Calculated properties

gas-phase dissociation Se(iPr)2 → Se(iPr) + iPr
functional: CCSD(T)//ωB97X-D3(BJ)
remark: not checked against measurements
bond dissociation energy at 0 K: 2.60 eV